Simulation summary

GGA-PBEsol predicts that a neutral missing thallium atom (4-fold site) in CuTl₂AsO₄ in P2₁ (32-atom cell, from the pure elements) has an E_form of 1.79 eV.